Calculated properties

InSn (space group Pm-3m) was studied in DFT-PBE (remark: doubtful: it includes the strain energy of another functional's geometry), where its energy relative to the C222 phase equals -12.25 meV atom⁻¹.